Relaxed structures from a DFT study of the aqueous oxidation of the Si-Si bond of SiF2-Si on an edge of a ten-atom cage cut from silicon and capped with H, as on a (100) face (a cluster model of silicon) by H2O2 with F⁻; 3 further explicit waters, its parts already together, multistep oxidation

They can include metastable forms and fragments. Learned potentials proposed many of the starting structures.

The reactants' complex (3 F, 22 H, 5 O and 10 Si atoms, charge -1, singlet), relaxed in B3LYP-D4 in a continuum of water:
40
pbc="F F F"
F 2.532 1.493 -0.41
Si 1.813 0.043 -0.597
F 3.121 -0.756 -1.237
Si 0.23 -0.176 -2.314
Si 0.458 -2.418 -2.988
Si 0.072 -3.835 -1.152
Si -2.103 -3.456 -0.349
Si -2.319 -1.225 0.357
Si -1.959 0.108 -1.54
Si -0.798 -0.927 2.118
Si 1.389 -1.213 1.339
Si 1.594 -3.436 0.596
O 2.103 4.77 1.184
O 0.819 5.302 0.788
F 0.001 1.481 0.366
O 0.163 3.59 -1.177
O 1.347 2.488 2.37
O -2.172 2.649 1.421
H 0.552 0.74 -3.446
H 1.816 -2.667 -3.548
H -0.537 -2.739 -4.05
H 0.199 -5.255 -1.594
H -3.089 -3.751 -1.427
H -2.381 -4.385 0.784
H -3.709 -1.016 0.858
H -2.873 -0.42 -2.597
H -2.319 1.532 -1.336
H -1.067 -2.023 3.098
H -0.987 0.352 2.845
H 2.409 -0.929 2.39
H 2.983 -3.711 0.137
H 1.288 -4.379 1.71
H 1.849 3.947 1.692
H 0.577 4.725 0.009
H 0.117 2.76 -0.632
H 0.903 3.453 -1.786
H 0.815 2.082 1.635
H 0.718 2.616 3.096
H -1.393 2.186 1.033
H -2.159 2.397 2.355

The products' complex (3 F, 22 H, 5 O and 10 Si atoms, charge -1, singlet), relaxed in B3LYP-D4 in a continuum of water:
40
pbc="F F F"
F 1.41 -0.951 -0.689
Si 1.69 0.755 -0.378
F 2.084 2.401 -0.102
Si 2.111 0.254 1.88
Si 1.404 -1.915 2.407
Si -0.921 -2.077 2.132
Si -1.919 -0.629 3.689
Si -1.292 1.586 3.229
Si 1.046 1.77 3.321
Si -2.168 2.163 1.13
Si -1.399 0.754 -0.59
Si -1.717 -1.502 0
O 0.957 -2.121 -3.154
O 0.172 1.143 -0.955
F 2.85 0.714 -1.557
O 2.479 -0.094 -4.277
O -1.302 -0.868 -4.196
O 0.176 1.45 -3.866
H 3.58 0.376 2.127
H 2.103 -2.932 1.574
H 1.696 -2.239 3.834
H -1.363 -3.473 2.429
H -3.403 -0.751 3.63
H -1.491 -0.999 5.068
H -1.888 2.491 4.257
H 1.458 1.496 4.728
H 1.451 3.169 3.007
H -1.842 3.579 0.8
H -3.653 2.042 1.198
H -2.192 1.028 -1.819
H -1.207 -2.431 -1.042
H -3.201 -1.671 0.054
H 1.068 -1.76 -2.251
H 0.203 1.497 -2.891
H 2.893 0.236 -3.461
H 1.995 -0.899 -3.968
H -0.884 0.023 -4.098
H 0.091 -1.765 -3.462
H 1.016 0.989 -4.1
H -2.092 -0.839 -3.636

An intermediate (3 F, 22 H, 5 O and 10 Si atoms, charge -1, singlet), relaxed in B3LYP-D4 in a continuum of water:
40
pbc="F F F"
F 1.178 1.431 1.815
Si 0.585 -0.039 1.091
F 0.65 -0.714 2.632
Si 2.469 -0.277 -0.3
Si 1.821 -1.225 -2.346
Si 0.103 0.041 -3.328
Si 0.925 2.204 -3.724
Si 1.535 3.194 -1.685
Si 3.251 1.889 -0.749
Si -0.397 3.319 -0.351
Si -1.207 1.163 0.098
Si -1.802 0.22 -1.965
O -0.276 -1.513 0.506
O 0.476 -2.752 0.687
F -0.25 -3.895 3.059
O -2.869 -2.083 1.081
O -2.289 -2.799 3.583
O -1.345 -0.452 4.545
H 3.578 -1.08 0.299
H 2.969 -1.237 -3.301
H 1.381 -2.637 -2.184
H -0.279 -0.579 -4.633
H -0.116 3.027 -4.403
H 2.105 2.14 -4.634
H 2.045 4.573 -1.949
H 4.376 1.868 -1.73
H 3.771 2.54 0.487
H -0.109 4.063 0.907
H -1.405 4.12 -1.107
H -2.41 1.262 0.979
H -2.442 -1.115 -1.811
H -2.782 1.09 -2.682
H -1.936 -1.888 0.808
H 0.192 -3.069 1.577
H -3.165 -2.795 0.494
H -2.622 -2.556 2.672
H -2.033 -1.931 3.997
H -1.166 -3.416 3.327
H -0.604 -0.405 3.909
H -1.906 0.31 4.332

An intermediate (3 F, 22 H, 5 O and 10 Si atoms, charge -1, singlet), relaxed in B3LYP-D4 in a continuum of water:
40
pbc="F F F"
F -1.903 1.376 -0.222
Si -0.213 1.163 -0.739
F -0.685 1.762 -2.224
Si 0.535 2.556 1.004
Si 2.673 1.838 1.645
Si 2.606 -0.441 2.218
Si 1.119 -0.703 4.017
Si -1.035 -0.024 3.374
Si -0.922 2.258 2.819
Si -1.74 -1.392 1.596
Si -0.288 -1.136 -0.229
Si 1.855 -1.804 0.457
O -3.699 -0.756 -1.968
O -4.095 0.559 -1.526
F 1.419 1.031 -1.412
O 2.148 -0.649 -3.417
O -0.103 -1.826 -4.446
O -2.077 0.006 -3.955
H 0.578 3.996 0.607
H 3.153 2.593 2.838
H 3.663 2.063 0.555
H 3.968 -0.885 2.642
H 1.097 -2.13 4.448
H 1.581 0.108 5.18
H -1.962 -0.203 4.531
H -2.279 2.786 2.51
H -0.43 2.988 4.023
H -1.734 -2.8 2.09
H -3.143 -1.063 1.224
H -0.731 -1.985 -1.372
H 1.836 -3.211 0.952
H 2.823 -1.753 -0.674
H -3.107 -0.548 -2.749
H -3.315 0.857 -0.999
H 2.707 -1.306 -2.975
H 1.895 -0.024 -2.704
H 0.726 -1.42 -4.084
H 0.062 -1.929 -5.395
H -1.379 -0.668 -4.153
H -1.601 0.716 -3.488

An intermediate (3 F, 22 H, 5 O and 10 Si atoms, charge -1, singlet), relaxed in B3LYP-D4 in a continuum of water:
40
pbc="F F F"
F -2.507 0.483 2.149
Si -1.065 0.799 1.404
F -0.66 1.929 2.612
Si -0.947 2.324 -0.378
Si 0.744 3.831 0.249
Si 2.744 2.665 0.661
Si 3.397 1.598 -1.327
Si 1.732 0.078 -1.983
Si -0.23 1.309 -2.366
Si 1.519 -1.543 -0.297
Si 0.865 -0.525 1.714
Si 2.541 1.007 2.314
O -1.633 -0.66 0.123
O -2.896 -0.397 -0.531
F -1.938 -2.804 1.11
O -1.975 -4.236 -1.098
O -2.604 -2.043 -2.593
O -2.654 -2.108 3.595
H -2.228 3.061 -0.587
H 0.35 4.617 1.45
H 1.01 4.803 -0.851
H 3.806 3.633 1.067
H 3.61 2.608 -2.402
H 4.687 0.883 -1.117
H 2.149 -0.588 -3.253
H 0.103 2.376 -3.354
H -1.281 0.458 -2.981
H 0.578 -2.616 -0.714
H 2.858 -2.175 -0.115
H 0.688 -1.54 2.792
H 2.248 1.62 3.639
H 3.856 0.313 2.424
H -1.775 -1.64 0.584
H -2.796 -0.954 -1.362
H -1.927 -3.766 -0.226
H -1.072 -4.547 -1.265
H -1.834 -1.788 -3.124
H -2.335 -2.877 -2.126
H -2.734 -1.151 3.459
H -2.391 -2.438 2.704
